DFT-r2SCAN gives Si substituting for N (next to 2 Ga and 2 In) in In2Ga2AlN5 (Cm) (1 in 25) a net spin moment of the cell of 1 μB and a largest spin moment on one atom of 0.204 μB.

HLE17 gives titanium(II) selenide (#67) a density of states within about 0.4 eV of the Fermi level of 0.723 states/eV per atom.

DFT-r2SCAN gives Tl substituting for In in Cs2InCl5 (I4mm) (1 in 4) a calculated widest gap near the Fermi level of 3.075 eV and a calculated gap between filled and empty levels of 3.075 eV.

rev-vdW-DF2 predicts that a sheet of LaHCl2 (R3m) (1 layer) has an ionization energy of 7.7 eV.

DFT-HSE06 gives the IrCo (0 0 1) surface (#141) (5.6 Å slab) a density of states within about 0.2 eV of the Fermi level of 0.600 states/eV per atom, a spin polarisation near the Fermi level of -32.23 % and a largest spin moment on one atom of 2.287 μB.

HSE12 gives S at the Se position (site 1 of 2) in Hg₇Se₂Te₅ (#8) (1 of 6 replaced) a calculated gap between filled and empty levels of 0.096 eV.

DFT-r2SCAN predicts that BaSr2LaIn4 (I4/mmm) has an energy of formation of -0.6 eV/atom.

DFT-PBEsol gives neutral Hf on the Fe site (site 2 of 3) in ScHf₂Fe₉ (#166) (36-site supercell, all Δμ = 0 relative to the elemental phases) (remark: doubtful: it relaxed to a cell whose proportions differ from the given one's by over 8%) a defect formation energy of 0.6 eV.

MACE-MPA-0 (machine-learned potential) predicts that Ta3NbP8 (P1) has a shear modulus (Hill average) of 75.23 GPa, a Young's modulus (Hill average) of 194.1 GPa, a highest zone-centre vibration of the computed cell of 361.4 cm⁻¹, an energy of mixing from NbP2 and TaP2 in the C2/m structure of -5.057 meV/atom, a Poisson's ratio (Hill average) of 0.290 and a longitudinal speed of sound in a polycrystal of 5.766 km/s.

MS-PBEl predicts that the Ni₈SnAs₂ (1 0 0) surface (#2) (4.1 Å slab) (remark: doubtful: it includes the strain energy of another functional's geometry) has a surface energy of 1.5 J/m2.

DFT-r2SCAN gives Ir₄InSe₈ (#216) a calculated band gap of 0.0 eV.

DFT-r2SCAN predicts that the RbKC₂ (0 1 0) surface (#62) (11.4 Å slab) has an electron affinity of 0.5 eV.

DFT-PBEsol gives the Co₃AgCu₂ (112̄0) surface (#156) (7.7 Å slab) a calculated band gap of 0.0 eV.

DFT-PBEsol gives the Hf₂NiC (1 1 0) surface (#63) (6.5 Å slab) a surface energy of 2.7 J/m2.

MACE-MPA-0 (machine-learned potential) gives HfTi2C3 (I4/mmm) an elastic constant C44 of 171.3 GPa, a Poisson's ratio (Hill average) of 0.189, a longitudinal speed of sound in a polycrystal of 8.053 km/s, a transverse speed of sound in a polycrystal of 4.989 km/s and an elastic Debye temperature of 733.7 K.

OFR2 predicts that HfBi2 (P4/nmm) has a calculated band gap of 0.0 eV.

r2SCAN+D3(BJ) predicts that Mg substituting for V in Na3VF6 (P21/c) (1 in 4) has a calculated widest gap near the Fermi level of 2.716 eV and a calculated gap between filled and empty levels of 0.000 eV.

evGW0@PBEsol gives Bi₃SbO₂S₄ (#8) a median energy of the optical transitions of 4.317 eV.

vdW-DF2 gives MoPd2Si3 (Pmc21) a density of states within about 0.4 eV of the Fermi level of 0.291 states/eV per atom.

optB88-vdW predicts that La₂Ni₄GeP₃ (#115) has a density of states within about 0.4 eV of the Fermi level of 0.554 states/eV per atom.

DFT-r2SCAN gives the (001) surface of CrCo (Pmma) (4.3 Å film) a surface energy of 3.1 J/m2.

DFT-PBEsol gives a neutral Ge vacancy (4-fold site) in La2Rh4AlGe3 (P-4m2) (30-atom cell, from the pure elements) a defect formation energy of 1.8 eV.

DFT-PBEsol predicts that Se at the Br position (6-fold site) in hexagonal bromide of Millon's base (1 of 8 replaced) has a net spin moment of the cell of 1 μB and a largest spin moment on one atom of 0.723 μB.

PET-OMat-S (machine-learned potential) gives Pd at the Ru position in Ti₂TaRu₄Al (#123) (1 of 16 replaced) a substitution energy of 0.6 eV.